Computed values

aqueous cleavage of the Si-O bond of Si(OSiH3)2(O⁻)-OSiH3 (a cluster model of SiO2 in an alkali) by water, pure water, 3 explicit water molecules added, via the associative pathway by ωB97M-V/SMD//B3LYP-D4 (remark: this method missed its lab check) => Gibbs free energy barrier at 25 °C (largest rise from the reactants or any preceding minimum) 68.5 kJ/mol, log10 of the reaction rate per bond in 1/s from the Eyring equation for pure water at 25 °C 0.8
Si(SiH3)2F-SiH3 + ClO⁻ reaction in water (Si–Si bond oxidation, silicon cluster model), 1 M etchant, 3 extra explicit solvent waters, competing path to the lowest found, oxidation in multiple steps by r2SCAN-D4/SMD//B3LYP-D4 (remark: this method missed its lab check; rough, as a constrained structure stands in for a saddle; only the oxidant's O transfer was searched, and its Cl transfer may be much faster) => Gibbs free energy barrier at 25 °C (largest rise from the reactants or any preceding minimum) 41.0 kJ/mol
cleavage of the Si-C bond of SiF3-CH2OH by water in aqueous solution, with SiF3-CH2OH as a cluster model of a low-k film as made or after a plasma, pure water, 3 explicit water molecules added, via the associative pathway by ωB97M-V/C-PCM//B3LYP-D4 (remark: this method missed its lab check) => Gibbs free energy barrier at 25 °C (largest rise from the reactants or any preceding minimum) 140.2 kJ/mol, log10 of the reaction rate per bond in 1/s from the Eyring equation for pure water at 25 °C -11.8
reaction of H3PO4 with WO2(OH)–OWO2OH (model compound for WO3) that cleaves the W–O linkage in aqueous solution, plus 4 explicit H2O, etchant conc. 1 M, route beginning with attachment of the incoming group to the metal by ωB97M-V/C-PCM//B3LYP-D4 (remark: this method missed its lab check; B3LYP-D4 and ωB97M-V disagree, so the saddle may be misplaced; the metal has fewer neighbors than in many solids, so may react far more easily than its film; the metal may hold too few waters; ωB97M-V's barriers on metals are below measured ones; forms with a further bridge, which can be much lower, were left out) => Gibbs free energy barrier at 25 °C (largest rise from the reactants or any preceding minimum) 85.0 kJ/mol, log10(k_Eyring/s⁻¹) per bond at 25 °C with 1 mol/L etchant -2.1
SiH2(OH)-GeH3 + HF2⁻ + NH4⁺ reaction (aqueous, Si-Ge cleavage, SiGe cluster model), 3 additional explicit water molecules, 1 M preassociated etchant, associative pathway by PBE0-D3(BJ)/SMD//B3LYP-D4 (remark: this method missed its lab check; ωB97M-V's barriers for Ge and SiGe are far above those from measured etch rates) => Gibbs free energy barrier at 25 °C (largest rise from the reactants or any preceding minimum) 52.9 kJ/mol, base-10 logarithm of the per-bond Eyring rate in s⁻¹ at 25 °C and a pre-associated etchant concentration of 1 mol L⁻¹ 3.5
the aqueous oxidation of the Si-Si bond of SiHF-Si on an edge of a ten-atom cage cut from silicon and capped with H, as on a (100) face (a cluster model of silicon) by H2O2 with HF, 3 further explicit waters, etchant at 1 mol/L, its parts already together, an alternative to the lowest path found, one-step oxidation by ωB97M-V/C-PCM//B3LYP-D4 (remark: this method missed its lab check) => Gibbs free energy barrier at 25 °C (largest rise from the reactants or any preceding minimum) 104.5 kJ/mol
H3O⁺-promoted acid hydrolysis of the Si-Br bond of the halogen-etched Si model cluster Si(SiH3)3-Br in water, associative attack at 1 molar etchant, with 4 more water molecules included explicitly by ωB97M-V/C-PCM//B3LYP-D4 (remark: this method missed its lab check; rough, as its top isn't a saddle; probably too high, as the hydronium must stay beside the bond) => Gibbs free energy barrier at 25 °C (largest rise from the reactants or any preceding minimum) 64.9 kJ/mol, log10(k_Eyring/s⁻¹) per bond at 25 °C with 1 mol/L etchant 1.4
H3O⁺-mediated Sn–O bond hydrolysis in Sn(OH)3–OSn(OH)3 (SnO2 cluster model) in aqueous solution, 2 extra explicit H2O, [etchant] = 1 M, hydrolysis pathway by ωB97M-V/C-PCM//B3LYP-D4 (remark: this method missed its lab check; rough, as its top isn't a saddle; the metal has fewer neighbors than in many solids, so may react far more easily than its film; the metal may hold too few waters; ωB97M-V's barriers on metals are below measured ones; forms with a further bridge, which can be much lower, were left out) => Gibbs free energy barrier at 25 °C (largest rise from the reactants or any preceding minimum) 62.5 kJ/mol, log10(k_Eyring/s⁻¹) per bond at 25 °C with 1 mol/L etchant 1.9
the aqueous cleavage of the Zr-O bond of Zr(OSiH3)2(OH)-OSiH3 (a cluster model of a silicate of Zr) by HF with H3O⁺, 3 further explicit waters, etchant at 1 mol/L, its parts already together, an alternative to the lowest path found, a path on which the metal first binds the new group by ωB97M-V/SMD//B3LYP-D4 (remark: this method missed its lab check; the metal has fewer neighbors than in many solids, so may react far more easily than its film; the metal may hold too few waters; ωB97M-V's barriers on metals are below measured ones; forms with a further bridge, which can be much lower, were left out) => Gibbs free energy barrier at 25 °C (largest rise from the reactants or any preceding minimum) 29.6 kJ/mol
Ga silicate Ga-O scission by HF with H3O⁺ (aqueous, cluster model Ga(OH)2(H2O)-OSi(OH)3), 3 additional explicit water molecules, 1 M preassociated etchant, incoming ligand binds to the metal first by PBE0-D3(BJ)/SMD//B3LYP-D4 (remark: this method missed its lab check; the metal has fewer neighbors than in many solids, so may react far more easily than its film; the metal may hold too few waters; ωB97M-V's barriers on metals are below measured ones; forms with a further bridge, which can be much lower, were left out) => Gibbs free energy barrier at 25 °C (largest rise from the reactants or any preceding minimum) 42.1 kJ/mol, base-10 logarithm of the per-bond Eyring rate in s⁻¹ at 25 °C and a pre-associated etchant concentration of 1 mol L⁻¹ 5.4
aqueous cleavage of the Ge-Ge bond of GeH-Ge at a corner of a ten-atom cage cut from germanium and capped with H, as on a (111) face (a cluster model of germanium) by F⁻, explicit solvation by 3 further H2O, 1 mol dm⁻³ etchant, direct mechanism involving no adduct, as an alternative to the lowest route found by LC-ωPBE-D3(BJ)/SMD//B3LYP-D4 (remark: this method missed its lab check; rough, as a constrained structure stands in for a saddle; ωB97M-V's barriers for Ge and SiGe are far above those from measured etch rates) => Gibbs free energy barrier at 25 °C (largest rise from the reactants or any preceding minimum) 182.3 kJ/mol
aqueous-phase scission of the hafnium–oxygen bond in Hf(OH)F2-OHf(OH)3 (a molecular model for HfO2) by H2O2 (whose oxygen–oxygen bond stays intact), microsolvated by 3 additional H2O, etchant at 1 M, associative route (new group binds the metal first), not the lowest identified by PBE0-D3(BJ)/SMD//B3LYP-D4 (remark: this method missed its lab check; the metal has fewer neighbors than in many solids, so may react far more easily than its film; the metal may hold too few waters; ωB97M-V's barriers on metals are below measured ones; forms with a further bridge, which can be much lower, were left out) => Gibbs free energy barrier at 25 °C (largest rise from the reactants or any preceding minimum) 59.9 kJ/mol
the aqueous cleavage of the Si-N bond of Si(NH2)3-NHSiH3 (a cluster model of silicon nitride) by water (helped by H3PO4), 3 further explicit waters, etchant at 1 mol/L, an alternative to the lowest path found, associative path by r2SCAN-D4/SMD//B3LYP-D4 (remark: this method missed its lab check; ωB97M-V's Si-N barriers are far below those from measured etch rates) => Gibbs free energy barrier at 25 °C (largest rise from the reactants or any preceding minimum) 36.0 kJ/mol
the aqueous cleavage of the Si-N bond of SiF3-NHSiH3 (a cluster model of silicon nitride) by F⁻, 2 further explicit waters, etchant at 1 mol/L, associative path by DLPNO-CCSD(T)/CBS//B3LYP-D4 plus ωB97M-V/SMD solvation (remark: this method missed its lab check; ωB97M-V's Si-N barriers are far below those from measured etch rates) => Gibbs free energy barrier at 25 °C (largest rise from the reactants or any preceding minimum) 61.6 kJ/mol, log10(k_Eyring/s⁻¹) per bond at 25 °C with 1 mol/L etchant 2.0
the aqueous cleavage of the Ti-O bond of Ti(OH)3-OSi(OH)3 (a cluster model of a silicate of Ti) by HF with H3O⁺, 3 further explicit waters, etchant at 1 mol/L, its parts already together, a path on which the metal first binds the new group by ωB97M-V/SMD//B3LYP-D4 (remark: this method missed its lab check; the metal has fewer neighbors than in many solids, so may react far more easily than its film; the metal may hold too few waters; ωB97M-V's barriers on metals are below measured ones; forms with a further bridge, which can be much lower, were left out) => Gibbs free energy barrier at 25 °C (largest rise from the reactants or any preceding minimum) 38.1 kJ/mol, base-10 logarithm of the per-bond Eyring rate in s⁻¹ at 25 °C and a pre-associated etchant concentration of 1 mol L⁻¹ 6.1
aqueous cleavage of the Si-C bond of Si(OH)3-C2H5 (a cluster model of a low-k film, as made or after a plasma) by HF2⁻, associative attack at 1 molar etchant, with 3 more water molecules included explicitly by r2SCAN-D4/SMD//B3LYP-D4 (remark: this method missed its lab check) => Gibbs free energy barrier at 25 °C (largest rise from the reactants or any preceding minimum) 143.6 kJ/mol, log10(k_Eyring/s⁻¹) per bond at 25 °C with 1 mol/L etchant -12.4
the aqueous cleavage of the Zr-N bond of ZrF3-NH2 (a cluster model of the oxidised surface of a nitride of Zr) by H2O2 (keeping its O-O bond), 3 further explicit waters, etchant at 1 mol/L, a path on which the metal first binds the new group by LC-ωPBE-D3(BJ)/SMD//B3LYP-D4 (remark: this method missed its lab check; the metal has fewer neighbors than in many solids, so may react far more easily than its film; the metal may hold too few waters; ωB97M-V's barriers on metals are below measured ones) => Gibbs free energy barrier at 25 °C (largest rise from the reactants or any preceding minimum) 55.5 kJ/mol, log10(k_Eyring/s⁻¹) per bond at 25 °C with 1 mol/L etchant 3.1
the aqueous cleavage of the Si-N bond of SiF3-NHSiH3 (a cluster model of silicon nitride) by OH⁻, no further explicit waters, etchant at 1 mol/L, associative path by r2SCAN-D4/SMD//B3LYP-D4 (remark: this method missed its lab check; with so few waters the barrier may be far off; ωB97M-V's Si-N barriers are far below those from measured etch rates) => Gibbs free energy barrier at 25 °C (largest rise from the reactants or any preceding minimum) 104.5 kJ/mol, log10(k_Eyring/s⁻¹) per bond at 25 °C with 1 mol/L etchant -5.5
reaction of the H2PO4⁻ anion with Ti(OH)3–OTi(OH)3 (model compound for TiO2) that cleaves the Ti–O linkage in water, plus 3 explicit H2O, etchant conc. 1 M, route beginning with attachment of the incoming group to the metal by ωB97M-V/SMD//B3LYP-D4 (remark: this method missed its lab check; the metal has fewer neighbors than in many solids, so may react far more easily than its film; the metal may hold too few waters; ωB97M-V's barriers on metals are below measured ones; forms with a further bridge, which can be much lower, were left out) => Δ‡G at 25 °C (greatest increase from the reactants or any preceding local minimum, counting those off the path) 50.9 kJ/mol, log10(k_Eyring/s⁻¹) per bond at 25 °C with 1 mol/L etchant 3.9
aqueous ZrF3-OZr(OH)3 + HF + H3O⁺ reaction (Zr–O cleavage, ZrO2 cluster model), 3 additional explicit water molecules, 1 M preassociated etchant, incoming ligand binds to the metal first by ωB97M-V/C-PCM//B3LYP-D4 (remark: this method missed its lab check; the metal has fewer neighbors than in many solids, so may react far more easily than its film; the metal may hold too few waters; ωB97M-V's barriers on metals are below measured ones; forms with a further bridge, which can be much lower, were left out) => Gibbs free energy barrier at 25 °C (largest rise from the reactants or any preceding minimum) 33.0 kJ/mol, base-10 logarithm of the per-bond Eyring rate in s⁻¹ at 25 °C and a pre-associated etchant concentration of 1 mol L⁻¹ 7.0
the aqueous cleavage of the Ge-Ge bond of GeH(GeH3)(OH)-GeH3 (a cluster model of germanium) by water (helped by H3PO4), 3 further explicit waters, etchant at 1 mol/L, direct path with no adduct by r2SCAN-D4/SMD//B3LYP-D4 (remark: this method missed its lab check; ωB97M-V's barriers for Ge and SiGe are far above those from measured etch rates) => Gibbs free energy barrier at 25 °C (largest rise from the reactants or any preceding minimum) 142.5 kJ/mol, log10(k_Eyring/s⁻¹) per bond at 25 °C with 1 mol/L etchant -12.2
reaction of the OH⁻ anion with Ti(OH)3–OTi(OH)3 (model compound for TiO2) that cleaves the Ti–O linkage in water, hydrolysis route, +1 explicit H2O, 1 M etchant by PBE0-D3(BJ)/SMD//B3LYP-D4 (remark: this method missed its lab check; the metal has fewer neighbors than in many solids, so may react far more easily than its film; the metal may hold too few waters; with so few waters the barrier may be far off; ωB97M-V's barriers on metals are below measured ones; forms with a further bridge, which can be much lower, were left out) => Gibbs free energy barrier at 25 °C (largest rise from the reactants or any preceding minimum) 33.2 kJ/mol, log10(k_Eyring/s⁻¹) per bond at 25 °C with 1 mol/L etchant 7.0
reaction of the H2PO4⁻ anion with MoO2(OH)–OMoO2OH (model compound for MoO3) that cleaves the Mo–O linkage in water, plus 3 explicit H2O, etchant conc. 1 M, route beginning with attachment of the incoming group to the metal by r2SCAN-D4/SMD//B3LYP-D4 (remark: this method missed its lab check; the metal has fewer neighbors than in many solids, so may react far more easily than its film; the metal may hold too few waters; ωB97M-V's barriers on metals are below measured ones; forms with a further bridge, which can be much lower, were left out) => Gibbs free energy barrier at 25 °C (largest rise from the reactants or any preceding minimum) 37.4 kJ/mol, log10(k_Eyring/s⁻¹) per bond at 25 °C with 1 mol/L etchant 6.2
reaction of H3PO4 with Si(OSiH3)F2–OSiH3 (model compound for SiO2) that cleaves the Si–O linkage in aqueous solution, 1 supplementary explicit water, [etchant] 1 mol/L, associative route offered as an alternative to the lowest one found by r2SCAN-D4/SMD//B3LYP-D4 (remark: this method missed its lab check) => Gibbs free energy barrier at 25 °C (largest rise from the reactants or any preceding minimum) 62.9 kJ/mol
the aqueous oxidation of the Ge-Si bond of Ge(OH)3-SiH3 (a cluster model of SiGe) by H2O2 with HF, 3 further explicit waters, etchant at 1 mol/L, its parts already together, multistep oxidation by ωB97M-V/SMD//B3LYP-D4 (remark: this method missed its lab check; ωB97M-V's barriers for Ge and SiGe are far above those from measured etch rates) => Gibbs free energy barrier at 25 °C (largest rise from the reactants or any preceding minimum) 84.6 kJ/mol, base-10 logarithm of the per-bond Eyring rate in s⁻¹ at 25 °C and a pre-associated etchant concentration of 1 mol L⁻¹ -2.0
aqueous cleavage of the Ti-N bond of Ti(OOH)(OH)2-NHTi(OH)3 (a cluster model of titanium nitride in peroxide) by F⁻, plus 3 explicit H2O, etchant conc. 1 M, route beginning with attachment of the incoming group to the metal by ωB97M-V/C-PCM//B3LYP-D4 (remark: this method missed its lab check; the metal has fewer neighbors than in many solids, so may react far more easily than its film; the metal may hold too few waters; ωB97M-V's barriers on metals are below measured ones; forms with a further bridge, which can be much lower, were left out) => Gibbs free energy barrier at 25 °C (largest rise from the reactants or any preceding minimum) 19.8 kJ/mol, log10(k_Eyring/s⁻¹) per bond at 25 °C with 1 mol/L etchant 9.3
aqueous cleavage of the Ge-F bond of Ge(OH)3-F by F⁻, associative attack at 1 molar etchant, with 3 more water molecules included explicitly by ωB97M-V/SMD//B3LYP-D4 (remark: this method missed its lab check) => Gibbs free energy barrier at 25 °C (largest rise from the reactants or any preceding minimum) 37.0 kJ/mol, log10(k_Eyring/s⁻¹) per bond at 25 °C with 1 mol/L etchant 6.3
H3O⁺-mediated Si–O bond hydrolysis in Si(OH)3–OSi(OSiH3)3 (SiO2 cluster model) in aqueous solution, associative attack at 1 molar etchant, with 3 more water molecules included explicitly by r2SCAN-D4/SMD//B3LYP-D4 (remark: this method missed its lab check; probably too high, as the hydronium must stay beside the bond) => Gibbs free energy barrier at 25 °C (largest rise from the reactants or any preceding minimum) 83.4 kJ/mol, log10(k_Eyring/s⁻¹) per bond at 25 °C with 1 mol/L etchant -1.8
Si–O bond hydrolysis of SiH3-OH in water, pure water, 3 explicit water molecules added, via the associative pathway by DLPNO-CCSD(T)/CBS//B3LYP-D4 plus ωB97M-V/SMD solvation (remark: this method missed its lab check) => Gibbs free energy barrier at 25 °C (largest rise from the reactants or any preceding minimum) 108.4 kJ/mol, log10 of the reaction rate per bond in 1/s from the Eyring equation for pure water at 25 °C -6.2
Si-C bond breaking in SiF3-CH=CH2 by OH⁻ in aqueous solution, modelling a low-k film as deposited or plasma-exposed, associative attack at 1 molar etchant, with 3 more water molecules included explicitly by r2SCAN-D4/SMD//B3LYP-D4 (remark: this method missed its lab check) => Gibbs free energy barrier at 25 °C (largest rise from the reactants or any preceding minimum) 111.4 kJ/mol, log10(k_Eyring/s⁻¹) per bond at 25 °C with 1 mol/L etchant -6.7
aqueous Ge–Ge hydrolysis of the germanium model cluster Ge(GeH3)(OH)2–GeH3, pure water, 4 explicit water molecules added, via the associative pathway by r2SCAN-D4/SMD//B3LYP-D4 (remark: this method missed its lab check; ωB97M-V's barriers for Ge and SiGe are far above those from measured etch rates) => Gibbs free energy barrier at 25 °C (largest rise from the reactants or any preceding minimum) 117.6 kJ/mol, log10 of the reaction rate per bond in 1/s from the Eyring equation for pure water at 25 °C -7.8
HF2⁻-induced Si–Si cleavage of SiH2(SiH3)-SiH3 in water (cluster model for Si), associative attack at 1 molar etchant, with 4 more water molecules included explicitly by ωB97M-V/SMD//B3LYP-D4 (remark: this method missed its lab check) => Gibbs free energy barrier at 25 °C (largest rise from the reactants or any preceding minimum) 104.7 kJ/mol, log10(k_Eyring/s⁻¹) per bond at 25 °C with 1 mol/L etchant -5.5, Eyring log(k_2/M⁻¹ s⁻¹) per bond at 25 °C and infinite dilution -5.5